Ca4PdAu (P4/mmm)
functional: r2SCAN
resistivity–mean free path product along the worst axis: 26.0 ×10⁻¹⁶ Ω m²